Within optB88-vdW, α-Ti (space group P6$_3$/mmc) (at 1.5 GPa) is found to have a resistivity times mean free path, ρλ (in the basal plane) of 12.46 10⁻¹⁶ Ω m² and a resistivity times mean free path, ρλ (along c) of 9.840 10⁻¹⁶ Ω m².
Within PBEsol, gamma-MoC is found to have a resistivity times mean free path, ρλ (in the basal plane) of 15.14 10⁻¹⁶ Ω m² and a resistivity times mean free path, ρλ (along c) of 18.42 10⁻¹⁶ Ω m².
beta-AlCo (-1% biaxial strain in the (001) plane) was studied in rVV10, where its resistivity times mean free path, ρλ (in the basal plane) equals 18.41 10⁻¹⁶ Ω m², its resistivity times mean free path, ρλ (along c) equals 14.29 10⁻¹⁶ Ω m², its energy relative to the unstrained cell equals 2.305 meV/atom and its mean in-plane stress, positive in tension equals -2.912 GPa.
Within PBEsol, hcp Mg (space group P63/mmc) (-3% biaxial strain in the (0001) plane) is found to have a resistivity times mean free path, ρλ (in the basal plane) of 10.27 10⁻¹⁶ Ω m², a resistivity times mean free path, ρλ (along c) of 8.272 10⁻¹⁶ Ω m² and a mean in-plane stress, positive in tension of -2.020 GPa.
Within r²SCAN, TiN (+2.4% uniaxial strain along [111]) is found to have a resistivity times mean free path, ρλ (in the basal plane) of 5.899 10⁻¹⁶ Ω m², a resistivity times mean free path, ρλ (along c) of 6.389 10⁻¹⁶ Ω m², an energy relative to the unstrained cell of 7.294 meV/atom and a uniaxial stress, positive in tension of 10.41 GPa.
NbAlC$_2$ (space group P$\bar{6}$m2) was studied in r²SCAN, where its resistivity times mean free path, ρλ (in the basal plane) equals 39.38 10⁻¹⁶ Ω m², its resistivity times mean free path, ρλ (along c) equals 53.89 10⁻¹⁶ Ω m², its Poisson's ratio (Hill average) equals 0.255, its longitudinal speed of sound in a polycrystal equals 8.534 km/s, its transverse speed of sound in a polycrystal equals 4.893 km/s and its elastic Debye temperature equals 733.5 K.
Ca$_2$N (space group R$\bar{3}$m) (+1.5% biaxial strain in the (0001) plane, other dimensions held) was studied in PBEsol, where its resistivity times mean free path, ρλ (in the basal plane) equals 22.24 10⁻¹⁶ Ω m², its resistivity times mean free path, ρλ (along c) equals 258.8 10⁻¹⁶ Ω m², its energy relative to the unstrained cell equals 4.294 meV/atom and its mean in-plane stress, positive in tension equals 1.918 GPa.
3R-CaSi$_2$ was studied in r²SCAN, where its resistivity times mean free path, ρλ (in the basal plane) equals 49.78 10⁻¹⁶ Ω m² and its resistivity times mean free path, ρλ (along c) equals 48.47 10⁻¹⁶ Ω m².